Calculated properties

cubic BN, (V_{B} + V_{N}) complex, charge -1, spin 1/2, about Cs symmetry, nucleus: B with 4 N at 1.47 to 1.59 Å, 3.05 Å from the atom with the most spin, mean of 2 alike
functional: DD-PBE0 on HSE06 geometries
isotropic ¹¹B hyperfine coupling a: -3.71 MHz
axial ¹¹B hyperfine coupling b (A∥ = a + 2b): 0.76 MHz
quadrupole coupling eQVzz/h of ¹¹B: -1.29 MHz
net spin on the atom (in its Voronoi cell): -0.002 electrons